Computed values

compound  case  functional  result
free pair of neutral neon and mercury atoms  minimum-energy electronic state among those found  scalar-relativistic r2SCAN  energy gap between the two lowest electronic configurations found at 1.1 Å 0.89 eV; energy gap between the two lowest electronic configurations found at 1.2 Å 0.09 eV
free pair of neutral sodium and zirconium atoms  minimum-energy electronic state among those found  scalar-relativistic r2SCAN  energy gap between the two lowest electronic configurations found at 0.5 Å 0.09 eV; energy gap between the two lowest electronic configurations found at 0.7 Å 0.40 eV; energy gap between the two lowest electronic configurations found at 0.8 Å 0.39 eV; energy gap between the two lowest electronic configurations found at 0.9 Å 0.95 eV; energy gap between the two lowest electronic configurations found at 1 Å 0.93 eV; energy gap between the two lowest electronic configurations found at 1.1 Å 0.30 eV
an isolated pair of neutral Ag and Te atoms  lowest electronic state found  scalar-relativistic r2SCAN  energy gap between the two lowest electronic configurations found at 0.35 Å 0.02 eV; energy gap between the two lowest electronic configurations found at 0.4 Å 0.22 eV; energy gap between the two lowest electronic configurations found at 0.5 Å 0.38 eV; energy gap between the two lowest electronic configurations found at 0.6 Å 0.89 eV; energy gap between the two lowest electronic configurations found at 0.7 Å 0.26 eV; energy gap between the two lowest electronic configurations found at 0.8 Å 0.14 eV
an isolated pair of neutral Fe and Tc atoms  lowest electronic state found  scalar-relativistic r2SCAN  energy gap between the two lowest electronic configurations found at 1.6 Å 0.05 eV; energy gap between the two lowest electronic configurations found at 1.8 Å 0.02 eV; energy gap between the two lowest electronic configurations found at 2 Å 0.23 eV